Calculated properties

Task: estimate the r²SCAN result for diamond-structure Ge (Fd-3m) in which Al replaces 0.781% of the atoms (N_Al = 3.4×10²⁰ cm⁻³) (periodic charge-neutral doping, pristine r2SCAN lattice constants, SOC not included, using the L-valley conduction band edge) (remark: the same calculation in HSE06 missed its lab check).
Answer: absorption-edge upshift ΔE (undoped host + jellium, same hole concentration p) 0.425 eV, optical mass m_opt with the acceptors replaced by host atoms and jellium at the same hole count 0.267 m0 and unscreened plasma energy E_p of the host crystal with the same hole density compensated by jellium instead of dopant ions 1.33 eV